DFT results

compound & system & functional & remark & activation energy of the forward reaction [eV] & Ea,rev [eV] & ΔE = E_final − E_initial [eV] \\
\hline
trivalent Si center back-bonded to two Si atoms and one O atom near the interface of Si(001)/SiO2/HfO2 & 0.5 Å into the Si from interface 4, the lower (001) face of Si against SiO2, total charge 0, reaction: Si-F → bare Si + F in a nearby bond & r²SCAN & one path at one site in one model; the bonds that change differ from those named; not checked against measurements & 2.68 & 0.76 & 1.92 \\
normal Si-O bond near the amorphous SiO2/amorphous InGaZnO4 interface (model 2) & 2.1 Å into the amorphous SiO2 from interface 1, total charge 0, reaction: Si-O + NH3 → Si-NH2 + H-O & r2SCAN+rVV10 & one path at one site in one model; may include a change elsewhere in the stack; not checked against measurements & 1.92 & 1.28 & 0.64 \\